Calculated properties

Task: estimate the B2GP-PLYP-D3(BJ)//ωB97X-D3(BJ) result for the gas-phase dissociative ionization e⁻ + AlCl(NiPr2) → AlCl + NiPr2⁺ (rearranged) + 2 e⁻ (remark: not checked against measurements).
Answer: thermochemical threshold energy at 0 K 6.96 eV

Task: estimate the B2GP-PLYP-D3(BJ)//ωB97X-D3(BJ) result for the gas-phase dissociative electron attachment e⁻ + RuCp → Ru⁻ + Cp (remark: not checked against measurements; an atom's spin-orbit lowering may be too small).
Answer: thermochemical threshold energy at 0 K 2.57 eV

Q: What does PBE0-D3(BJ)//ωB97X-D3(BJ) give for gas-phase SH⁺ formation via e⁻ + Zr(SH)3 → Zr(SH)2 + SH⁺ + 2e⁻ (remark: not checked against measurements; a ground state's spin is unsure)?
A: The thermochemical threshold energy at 0 K is 14.30 eV.

Task: estimate the ωB97M-V//ωB97X-D3(BJ) result for the gas-phase ion-pair formation e⁻ + SnH3(SiMe3) → SnH2(SiMe3)⁺ + H⁻ + e⁻ (remark: not checked against measurements).
Answer: thermochemical threshold energy at 0 K 8.94 eV

Task: estimate the ωB97M-V//ωB97X-D3(BJ) result for the TaF4(CO) + F⁻ channel of DEA to gaseous TaF5(CO) (remark: not checked against measurements).
Answer: thermochemical threshold energy at 0 K 2.64 eV

Q: What does CCSD(T)//ωB97X-D3(BJ) give for the formation of the MoO(OH)2⁺/O⁻ ion pair in electron collisions with free MoO2(OH)2 molecules (remark: not checked against measurements; some of this molecule's thresholds have a large triples correction)?
A: The thermochemical threshold energy at 0 K is 13.14 eV.

Task: estimate the PBE0-D3(BJ)//ωB97X-D3(BJ) result for the gas-phase dipolar dissociation e⁻ + ZnCl2(OH2) → ZnCl2⁻ + H2O⁺ + e⁻ (remark: not checked against measurements).
Answer: thermochemical threshold energy at 0 K 11.79 eV

Task: estimate the B2GP-PLYP-D3(BJ)//ωB97X-D3(BJ) result for the gas-phase dissociative ionization e⁻ + GaCl(NMe2) → Ga(NMe2)⁺ + Cl + 2 e⁻ (remark: not checked against measurements).
Answer: thermochemical threshold energy at 0 K 9.89 eV

Task: estimate the B2GP-PLYP-D3(BJ)//ωB97X-D3(BJ) result for the gas-phase dissociative electron attachment e⁻ + SiH3(NMe2) → SiH3 + NMe2⁻ (remark: not checked against measurements).
Answer: thermochemical threshold energy at 0 K 3.33 eV

Task: estimate the B2GP-PLYP-D3(BJ)//ωB97X-D3(BJ) result for the gas-phase ion-pair formation e⁻ + nBu → 1-C4H8⁺ + H⁻ + e⁻ (parent molecule: butyl radical) (remark: not checked against measurements).
Answer: thermochemical threshold energy at 0 K 10.22 eV

Q: What does CCSD(T)//ωB97X-D3(BJ) give for the dissociative attachment process e + SF3Br → Br + SF3⁻ in the gas phase (remark: not checked against measurements)?
A: The thermochemical threshold energy at 0 K is -1.21 eV.

Task: estimate the B2GP-PLYP-D3(BJ)//ωB97X-D3(BJ) result for the gas-phase dissociative ionization e⁻ + TaO(OMe) → Ta(OMe) + O⁺ + 2 e⁻ (remark: not checked against measurements; spin-contaminated).
Answer: thermochemical threshold energy at 0 K 21.96 eV

Task: estimate the PBE0-D3(BJ)//ωB97X-D3(BJ) result for the gas-phase electron-impact dissociative ionization CrF + e⁻ → F⁺ + Cr + 2e⁻ (remark: not checked against measurements).
Answer: thermochemical threshold energy at 0 K 22.19 eV

Task: estimate the ωB97M-V//ωB97X-D3(BJ) result for the gas-phase dissociative electron attachment e⁻ + Sn(iPr)(NMe2)3 → Sn(NMe2)3 + iPr⁻ (remark: not checked against measurements).
Answer: thermochemical threshold energy at 0 K 2.69 eV

Task: estimate the ωB97M-V//ωB97X-D3(BJ) result for dissociative ionization of gas-phase SnCl3(OSiH3) by electron impact to give SnCl2(OSiH3)⁺ + Cl + 2e⁻ (remark: not checked against measurements).
Answer: thermochemical threshold energy at 0 K 12.03 eV

Q: What does B2GP-PLYP-D3(BJ)//ωB97X-D3(BJ) give for the gas-phase dissociative ionization e⁻ + Hthd → (CH3)2CC(OH)CHC(O)C(CH3)3⁺ (rearranged) + CH3 + 2 e⁻ (parent molecule: 2,2,6,6-tetramethyl-3,5-heptanedione (enol)) (remark: this method's mean absolute error is over its lab check's limit)?
A: The thermochemical threshold energy at 0 K is 8.77 eV.